crystal, symmetry, theory, remark, ΔH_mix relative to Co2Ni3Pt5Cu6 (P1) and Co2Pd3Pt5Cu6 (P1) [meV/atom]
triclinic Cu6Pt5Pd2NiCo2, P1, DFT-r2SCAN, "doubtful: the run may have ended in a false, metastable or unconverged electronic or spin state", 14.15